1. α-quartz SiO2 in P3221, S on O's site next to S on O's site, in its lowest form at each charge: r²SCAN (remark: depends on the cell's size; not checked against measurements) trace of the relaxation volume tensor for q = +2, EF at the VBM 16.9 Å3, trace of the relaxation volume tensor for q = +2, EF at the CBM 46.7 Å3, slope of defect formation energy vs. (001) biaxial tensile strain, charge state +2, Fermi level at VBM -113 meV/%, minimum ∂E_form/∂ε over orientations, uniaxial tension along [100] with lateral relaxation, charge state +2, Fermi level at Ev -54 meV/%, formation energy change per unit tensile strain under [100] uniaxial stress, highest value over orientations, q = +2, EF at the valence band maximum -33 meV/%